surface reaction CHCN* → CHC* + N* over θ-CuAl2(101) (Al/Cu termination); rev-vdW-DF2 (remark: the surface itself rearranges); C-N separation at the saddle point for the dissociating bond 2.03 Å; ν‡ (magnitude of the imaginary frequency, fixed slab) 355 cm^-1; net charge on the adsorbate at the saddle point (Bader partitioning) -3.54 e; zero-point energy contribution to the forward activation barrier -0.09 eV